The point defect Mn_Ga in zinc-blende gallium monophosphide (F-43m) (charge 0, spin 2, about C3v symmetry, nucleus: P with 3 Ga at 2.35 to 2.37 Å and 1 Mn at 2.42 Å, 2.42 Å from the atom with the most spin) was studied in r2SCAN on HSE06 geometries (remark: rough, as it's sensitive to the k-mesh; the isotropic part lacks core polarization), where its isotropic ³¹P hyperfine coupling a equals -21.2 MHz and its axial ³¹P hyperfine coupling b (A∥ = a + 2b) equals -13.5 MHz.